Simulation summary

μ-Ta7Ni6 by EAM (force field) -> single-crystal elastic constant C44 21.84 GPa, ν_VRH 0.375, polycrystalline longitudinal sound velocity 3.747 km s⁻¹, polycrystalline transverse sound velocity 1.676 km s⁻¹, Debye temperature from elastic wave velocities 232.2 K
Ga2Al3As3Sb2 (100) (I-4m2, No. 119), 4.2 Å thin film by HSE -> surface formation energy 0.52 J/m²
BaSrRu2Te2O12 (C2, No. 5) by SevenNet-l3i5 (machine-learned potential) -> polycrystalline transverse sound velocity 2.433 km s⁻¹, Debye temperature from elastic wave velocities 327.3 K
ScAuIn (10-10) (P-62m, No. 189), 11.0 Å thin film by r²SCAN (remark: doubtful) -> N(E) within ~0.2 eV of E_F 0.629 states/eV per atom